DFT results

Formula; Space group; Case; Functional; Remark; Sc-N bond length (most elongated bond of this type) under a shear strain of 10.5% [Å]; Sc-N bond length (most elongated bond of this type) under a shear strain of 14% [Å]; Sc-N bond length (most elongated bond of this type) under a shear strain of 17.5% [Å]; Sc-N bond length (most elongated bond of this type) under a shear strain of 21% [Å]; Sc-N bond length (most elongated bond of this type) under a shear strain of 24.5% [Å]; Sc-N bond length (most elongated bond of this type) under a shear strain of 28% [Å]
cubic ScN; Fm-3m; (111)[11-2] shear loading, all other σij = 0; DFT (r2SCAN); past the first instability in r2SCAN; 2.319; 2.347; 2.377; 2.410; 2.445; 2.482